First-principles data

When Sc₁₄K₄Se₂₁ (space group C2/m, #12) is calculated with DFT (r2SCAN), the G is 25 GPa and the E-modulus is 62 GPa.

We ran r²SCAN+rVV10 on Ga7P7H3Cl3 (space group Pmn21) and found that its cell volume per atom is 19.7 A^3/atom.

When the (101) surface of Ga2IrO6 (space group Pnnm) is calculated with DFT (r2SCAN), the adsorption energy of intact H₂ (r²SCAN) is -0.11 eV.

We ran r²SCAN+rVV10 on VInO₂F₄ (space group P2₁/m, #11) and found that its magnetization M is 0.00 μ_B/atom.

We ran DFT (r2SCAN) on WMgN₂ (space group R3m, #160) (elements: metals) and found that its lowest antisite pair formation energy is 4.84 eV.

When a SnRu₂Y₂(112) slab (space group Immm, #71) is calculated with DFT (r2SCAN), the work function is 3.75 eV.

We ran DFT (r2SCAN) on Bi₂GaCu₂ (space group I4/mmm, #139) and found that its E_f is 0.17 eV per atom.

When CsBa3Nb4O13 (space group P4/mmm) is calculated with DFT (r2SCAN), the G is 53 GPa and the E-modulus is 135 GPa.

When Ti₃SrO₇ (space group Cm, #8) is calculated with DFT (r2SCAN), the self-trapped hole (STH) level above Ev is 1.72 eV and the EST (hole) is 0.62 eV.

When LuSb₃O₉ (space group P2₁/m, #11) is calculated with hybrid DFT (HSE06), the computed direct band gap is 3.37 eV.

When a PaDyO₄(101) slab (space group P4/mmm, #123) is calculated with DFT (r2SCAN) (remark: 4f levels left out), the IP is 6.49 eV.

When a GaIn₁₂Ag₅Zr₃₀(101) slab (space group I422, #97) is calculated with DFT-PBEsol, the surface energy σ is 1.69 J m⁻².